Relaxed structures from a DFT study of gaseous Y(iPr-fmd)3; name: tris(N,N'-diisopropylformamidinato)yttrium

They can include metastable forms and fragments. An ion may have rearranged or come apart. Learned potentials proposed many of the starting structures.

The neutral form of Y(iPr-fmd)3 (21 C, 45 H, 6 N and 1 Y atoms, singlet), relaxed in ωB97X-D3(BJ):
73
pbc="F F F"
Y -0.001 0 -0.001
C -2.332 1.832 2.983
C -2.665 0.429 2.476
C -3.863 0.453 1.523
N -1.512 -0.137 1.799
C -1.066 -1.334 2.127
N -0.101 -1.88 1.412
C 0.509 -3.129 1.832
C 1.93 -2.866 2.339
C 0.51 -4.122 0.669
H -3.192 2.285 3.504
H -1.478 1.805 3.677
H -2.063 2.484 2.136
H -2.925 -0.205 3.348
H -4.75 0.903 1.998
H -3.611 1.04 0.624
H -4.121 -0.567 1.197
H -1.498 -1.877 2.995
H -0.083 -3.564 2.662
H 2.525 -2.389 1.543
H 2.432 -3.801 2.64
H 1.913 -2.184 3.202
H 1.086 -3.711 -0.175
H -0.516 -4.315 0.32
H 0.966 -5.081 0.961
C -1.708 3.782 -0.685
C -1.162 2.944 -1.842
C 0.196 3.47 -2.316
N -1.035 1.559 -1.43
C -1.559 0.593 -2.159
N -1.32 -0.663 -1.835
C -1.995 -1.744 -2.527
C -3.024 -2.392 -1.596
C -0.97 -2.767 -3.019
H -1.816 4.841 -0.972
H -1.02 3.728 0.174
H -2.69 3.406 -0.36
H -1.877 3.01 -2.688
H 0.139 4.53 -2.611
H 0.936 3.37 -1.504
H 0.559 2.886 -3.176
H -2.196 0.834 -3.037
H -2.531 -1.336 -3.409
H -2.52 -2.766 -0.689
H -3.537 -3.237 -2.085
H -3.781 -1.657 -1.283
H -0.243 -2.296 -3.697
H -0.417 -3.185 -2.162
H -1.457 -3.6 -3.551
C 1.453 3.374 2.046
C 2.26 2.076 1.997
C 2.164 1.312 3.32
N 1.781 1.24 0.912
C 2.625 0.741 0.03
N 2.185 -0.121 -0.867
C 3.053 -0.577 -1.937
C 2.599 0.031 -3.267
C 3.047 -2.105 -1.995
H 1.798 4.03 2.862
H 1.538 3.924 1.096
H 0.388 3.147 2.216
H 3.324 2.333 1.818
H 2.783 0.402 3.288
H 1.12 1.004 3.496
H 2.495 1.931 4.17
H 3.694 1.043 0.041
H 4.091 -0.24 -1.735
H 2.648 1.13 -3.228
H 1.552 -0.253 -3.466
H 3.222 -0.319 -4.106
H 3.701 -2.479 -2.799
H 2.025 -2.469 -2.187
H 3.387 -2.534 -1.04

The cation of Y(iPr-fmd)3 (21 C, 45 H, 6 N and 1 Y atoms, charge +1, doublet), relaxed in ωB97X-D3(BJ):
73
pbc="F F F"
Y 0.057 0.067 -0.12
C 0.722 -3.913 1.001
C 0.638 -2.891 2.136
C 2.027 -2.426 2.591
N -0.068 -1.719 1.649
C -1.128 -1.241 2.281
N -1.615 -0.131 1.751
C -2.82 0.489 2.273
C -3.9 0.36 1.192
C -2.511 1.951 2.599
H 1.258 -4.808 1.348
H -0.278 -4.219 0.661
H 1.274 -3.49 0.147
H 0.093 -3.326 2.993
H 2.609 -3.293 2.937
H 2.561 -1.952 1.753
H 1.955 -1.702 3.416
H -1.566 -1.726 3.169
H -3.146 -0.038 3.188
H -3.565 0.847 0.262
H -4.823 0.848 1.535
H -4.122 -0.695 0.975
H -2.196 2.486 1.69
H -1.715 2.035 3.354
H -3.413 2.442 2.993
C -1.868 3.684 -1.111
C -1.271 2.715 -2.129
C 0.098 3.187 -2.622
N -1.149 1.387 -1.535
C -1.616 0.322 -2.173
N -1.38 -0.881 -1.68
C -1.903 -2.063 -2.355
C -2.877 -2.796 -1.432
C -0.75 -2.967 -2.79
H -1.985 4.69 -1.543
H -1.207 3.769 -0.233
H -2.857 3.339 -0.77
H -1.955 2.654 -2.997
H 0.04 4.195 -3.06
H 0.812 3.22 -1.781
H 0.498 2.501 -3.384
H -2.185 0.442 -3.116
H -2.456 -1.744 -3.26
H -2.363 -3.1 -0.503
H -3.277 -3.702 -1.912
H -3.723 -2.147 -1.16
H -0.066 -2.433 -3.468
H -0.173 -3.299 -1.911
H -1.121 -3.864 -3.31
C 1.259 3.534 1.761
C 2.085 2.266 1.984
C 1.902 1.717 3.399
N 1.706 1.25 1.009
C 2.607 0.774 0.165
N 2.251 -0.165 -0.7
C 3.183 -0.608 -1.732
C 2.736 -0.078 -3.095
C 3.276 -2.133 -1.724
H 1.532 4.319 2.482
H 1.413 3.929 0.745
H 0.186 3.316 1.886
H 3.153 2.518 1.844
H 2.534 0.83 3.559
H 0.85 1.425 3.56
H 2.167 2.47 4.157
H 3.643 1.164 0.17
H 4.185 -0.195 -1.506
H 2.713 1.023 -3.099
H 1.722 -0.443 -3.33
H 3.413 -0.412 -3.897
H 3.988 -2.49 -2.484
H 2.292 -2.576 -1.95
H 3.608 -2.503 -0.742
